{"formula": "tetragonal Sr2Ir3PtGa4", "sg": "P-4m2", "case": "point defect Al_Ga (site 1 of 3), 1 of 16 replaced", "xc": "DFT-r2SCAN", "substitutional energy [eV]": -0.37}
{"formula": "rhombohedral Ti3Co4Cu", "sg": "R-3m", "case": "point defect Pt_Co (next to 6 Co, 3 Cu and 5 Ti), 1 of 16 replaced", "xc": "r2SCAN+rVV10", "remark": "doubtful: the cells may be in different spin or electronic states, so their differences needn't come from the stated change", "substitutional energy [eV]": -2.66}
{"formula": "hexagonal Pt2Si3", "sg": "P6_3/mmc", "case": "point defect Na_Si (6-fold site), 1 of 18 replaced", "xc": "DFT-PBEsol", "substitutional energy [eV]": 0.37}
{"formula": "orthorhombic Zn2InPN4", "sg": "Pmn2_1", "case": "point defect Hg_In, 1 of 4 replaced", "xc": "SOGGA", "remark": "doubtful: it includes the strain energy of another functional's geometry", "substitutional energy [eV]": 3.07}